Calculated properties

r²SCAN+rVV10 predicts that a 6-atom Bi cluster on bare ZrN(100) (lowest form found, unreacted with the surface) (remark: this method missed its lab check; the flat form isn't level) has an Eb = [n E_adatom/slab − E_cluster/slab − (n − 1) E_slab]/n of -0.06 eV, an average binding energy per atom of the supported cluster, free-atom reference (positive = bound) of 2.93 eV, a dissociation energy into adsorbed 4-atom and 2-atom clusters of -0.02 eV and a dissociation energy into adsorbed 3-atom and 3-atom clusters of 0.11 eV.

r²SCAN+rVV10 predicts that the band of the O-H stretch of OH bonded to Si (2 modes per cell) at the reacting site before the step O-H* + SiMe3(OEt) → O-SiMe2(OEt)* + CH4 on a-SiO₂ with 4.1 surface OH sites per nm² (A_cell = 1.5 nm²) (remark: not checked against measurements; one small patch, and a learned potential made the glass) has an infrared band strength per cell for out-of-plane polarisation of 65 km/mol.

HSE06 on r²SCAN geometries predicts that interstitial Pt in amorphous Si₃N₄ (total charge +2, EF halfway between the band edges, sample mean over cells with the metal at each cell's lowest-energy site) (remark: not checked against measurements; a learned potential made the glass; the guest binds to a flaw of the glass in some cells) has a solution energy relative to a free platinum atom of -2.02 eV.

optB88-vdW//rev-vdW-DF2 predicts that the elementary step WO₂Cl₂* → WOCl₂* + O* on the Si termination of tetragonal WSi₂(112) at 18.5 nm⁻² W precoverage (lateral cell area: 1.24 nm²) (remark: the same calculation in rev-vdW-DF2 missed its lab check on clean surfaces' barriers; the barrier may be too high, as the path starts above the reactants' lowest state; the surface itself rearranges; the layer is metastable; only an estimate, as no saddle converged; further bonds break past the saddle) has a TS energy vs. gas-phase reactant of -6.59 eV.

HSE06 predicts that C on Ga's site with added H near the interface of Al2O3 on GaN(0001) (depth 1.3 Å in the GaN, Ga-polar (0001) face against Al₂O₃, interface 1) (remark: one site in one model; a metastable level; the passivant doesn't stay bonded at the defect; its depth differs with its charge; this method missed its lab check) has a thermodynamic charge-state transition energy (+2/+1) from the valence band top of GaN of 2.37 eV.

r²SCAN gives Ti_Al in AlN (aluminum nitride) (overall spin moment 0 μB when the defect charge is +1, 1 μB when it is 0) a ΔQ in the one-dimensional configuration coordinate diagram (+1/0) of 1.03 amu^½ Å and a maximum ionic displacement between the +1 and 0 charge states of 0.09 Å.

r²SCAN predicts that an O atom (neighbours Ga at 1.83 Å (which has 4 O), Ga at 1.87 Å (5 O), Zn at 1.98 Å (4 O)) in a-GaZnO (Ga:Zn = 2:1) (defect-free, melt-quenched sample 3) (remark: not checked against measurements; a learned potential made the glass) has an initial-state O 1s core-level binding energy shift relative to the O average in the defect-free film of 0.05 eV.

PBEsol on r²SCAN geometries predicts that indium diffusion by exchange with a vacancy in Ni₂Si (dinickel silicide) in Pnma (Ni-substitutional, in a pair with V_Ni, axes chosen so that c > a > b) (remark: the same calculation in r2SCAN missed its lab check) has an extrinsic diffusion activation energy (fixed vacancy concentration) of 1.11 eV.

HSE06 on r²SCAN geometries gives a Ga atom (bonded to 5 O at 1.83 to 2.15 Å) in amorphous In-Ga-Zn oxide (In:Ga:Zn = 1:2:1) (defect-free, quenched sample 7) (remark: such values missed their lab check; a learned potential made the glass) a nuclear quadrupole coupling constant C_Q of ⁷¹Ga of -22.9 MHz.

r²SCAN gives an O atom (bonded to 1 In, 1 Ga and 2 Zn; 2.69 Å from the defect) at an O vacancy holding two H (charge +2; as one H on metal and a hydroxyl; the missing O was bonded to 3 In and 1 Zn; nearest metals In at 2.1 Å, In at 2.3 Å, Zn at 2.3 Å, In at 2.6 Å and Ga at 3.3 Å) in amorphous mixed oxide of indium, gallium and zinc in the atomic proportions 4:1:1 (remark: not checked against measurements; a learned potential made the glass; without the cell's charged background, about 0.2 eV higher per unit of positive charge; with the core hole its sign may differ) an initial-state O 1s core-level binding energy shift relative to the O average in the defect-free film of 0.41 eV and an initial-state O 1s core-level shift (CLS) from the same atom's binding energy in the pristine structure of 0.14 eV.

r²SCAN predicts that a Si vacancy with added H near the interface of pseudomorphic Si0.75Ge0.25 on Si(001) (in the silicon, 3.4 Å away from interface 1) (remark: one site in one model; this method missed its lab check) has a Si-H bond length, charge state 0 of 1.484 Å, a silicon–hydrogen harmonic stretching wavenumber, charge state 0 of 2169 cm-1, an anharmonic ν(Si-H), q = 0 of 2077 cm-1, a Si-D stretch frequency in the harmonic approximation, charge state 0 of 1561 cm-1 and an anharmonic Si–D stretching-mode wavenumber (q = 0) of 1514 cm-1.

PBEsol + non-self-consistent spin-orbit coupling on rescaled r²SCAN geometries predicts that a free-standing 1.8 nm thick (100) film of HfN in Fm-3m (8 atomic layers, 300 K, current along [011]) (remark: not checked against measurements) has a ballistic conductance per unit width of 22.5 G₀/nm, a ballistic conductance normalised to cross-sectional area of 0.974 ×10¹⁵ S/m², a specific ballistic conductance (G/A) divided by its bulk value of 0.849 and a CRTA conductivity divided by the bulk value at identical τ of 0.754.

RPBE gives grain boundary diffusion of Ti along the Σ7 (321)[1̄11] symmetric tilt boundary in fcc Al (remark: the same calculation in r2SCAN missed its lab check) an activation energy for migration of the Ti interstitial or interstitialcy along [1̄11] of 1.11 eV and an activation energy for migration of the Ti interstitial or interstitialcy along [14̄5] of 1.11 eV.

PBEsol ΔSCF on r²SCAN+rVV10 geometries predicts that a surface Ti atom (bonded to 2 F and 4 O, and to N of the adsorbate; 1.3 Å below the adsorbate-free surface's top heavy atom) beside intact adsorbed pyridine on fluorinated (101) surface of anatase TiO₂ carrying 5.2 terminal (singly bonded) and 5.2 bridging F per nm² (surface concentration Γ = 0.86 nm⁻²) (remark: its lab check passed, but had no case like this; its calibration, in a metal, may not carry over; less sure, as electrons probably drifted into a level that the hole pulls down; less sure for a transition metal in a compound) has a Ti 2p3/2 BE (vs. E_vac of the adsorbate-free surface, one-point calibration to experiment) of 465.13 eV.

HSE06 predicts that Ce_Sc in ordered Sc₀.₁₂₅Al₀.₈₇₅N in Cm (ordered phase of the alloy) (remark: not checked against measurements) has a full width at half maximum of the emission band at 300 K for hole capture at charge 0 of 0.63 eV.

HSE06 predicts that interstitial Si near the interface of HfO2/SiO2 on Si(001) (0.4 Å into the amorphous SiO2 from interface 2, the first interface of SiO2 with HfO2, bonded to 3 O + 1 Si at charge +2, bonded to 3 O + 1 Si at charge 0) (remark: one site in one model) has a total spin magnetization in charge state +2 of 0.00 μB, a closest-neighbor bond length of the Si atom, to O, charge state +2 of 1.611 Å and an IAO-based partial atomic charge on Si at total charge +2 of 1.41 e.